Compound & Symmetry & System & Theory & Remark & Result \\
\hline
4H-SiC & - & V$_{\mathrm{Si}}$-P$_{\mathrm{Si}}$ pair, 4H polytype, charge -1, spin 1, on the hexagonal site of Si and the quasi-cubic site of Si, about Cs symmetry, nucleus: Si with 4 C at 1.83 to 1.92 Å, 1.83 Å from the atom with the most spin, mean of 2 alike & HSE06 & - & Voronoi atomic spin population ρ 0.016 electrons; net s-electron spin within the atom's projector augmented-wave sphere -0.003 electrons; PAW-sphere p spin population of the atom -0.004 electrons; integrated d spin density inside the atomic PAW sphere 0.011 electrons \\
diamond cubic Si & Fd$\bar{3}$m & N$_{\mathrm{i}}$-C$_{\mathrm{i}}$ pair, charge 0, spin 1/2, about Cs symmetry, nucleus: Si with 4 Si at 2.33 to 2.36 Å, 5.14 Å from the atom with the most spin, mean of 2 alike & DD-PBE0 on HSE06 geometries & - & Voronoi atomic spin population ρ 0.016 electrons \\
α-quartz SiO$_{2}$ & P3$_{2}$21 & F$_{\mathrm{i}}$-Al$_{\mathrm{Si}}$ pair, charge -1, spin 1/2, about C1 symmetry, nucleus: Si with 4 O at 1.63 to 1.70 Å and 1 F at 1.75 Å, 1.7 Å from the atom with the most spin & r2SCAN on HSE06 geometries & - & Voronoi atomic spin population ρ -0.013 electrons \\
monoclinic HfO2 & P21/c & Na on Hf's site, charge -2, spin 1/2, about C1 symmetry, nucleus: Hf with 7 O at 1.94 to 2.28 Å, 2.1 Å from the atom with the most spin & r2SCAN on HSE06 geometries & this charge is never the stable one & Voronoi atomic spin population ρ -0.011 electrons \\